crystal & space group & case & method & linear thermal expansion coefficient at 300 K from molecular dynamics with a DFT-corrected potential [ppm/°C] \\
\hline
NdAsO4 & I41/amd & temperature: 1200 & PET-OMat corrected by r²SCAN, by classical dynamics at 300 K & 5.1 \\
GaNbO$_{4}$ & C2/m & - & PET-MAD corrected by r²SCAN, by classical dynamics at 300 K & 6.2 \\
Sm2WSiO8 & I-4m2, tetragonal & temperature: 1200 & PET-OMat corrected by r²SCAN, by classical dynamics at 300 K & 4.3 \\
t-LaO$_{4}$V & - & temperature: 1200 & PET-MAD corrected by r²SCAN, by classical dynamics at 300 K & 4.5 \\
Sr2CdUO6 & P21/c & - & PET-OMat corrected by r²SCAN, by classical dynamics at 300 K & 11.4 \\
rock-salt PrN & Fm-3m & - & PET-OMat corrected by r²SCAN, by classical dynamics at 300 K & 10.3 \\
F$_{2}$NbO$_{4}$Sb & I2$_{1}$2$_{1}$2$_{1}$ & temperature: 1200 & PET-MAD corrected by r²SCAN, by classical dynamics at 300 K & 3.2 \\
HfO$_{5}$SiSr & C2/c & temperature: 1200 & PET-MAD corrected by r²SCAN, by classical dynamics at 300 K & 6.2 \\